Calculations on Ir3Co2 in R-3m with DFT-r2SCAN yield a magnetization M of 0.88 μB/atom.
With DFT-HSE06, we obtain for Zr₃VO in #63 a magnetization M of 0.52 μB/atom.